DFT results

parallel bilayer of GaSe-type AlS on H-MoTe2 midway between AbA BccB and AbA CaaC stacking, stacking sequence read from the bottom up, capital letters denote anions, lattice-matched by strain | HSE06-D3(BJ) on r2SCAN+rVV10 geometries (remark: not checked against measurements; sensitive to the layer spacing, which this method didn't relax) | energy relative to AbA BccB stacking 28.02 meV per unit cell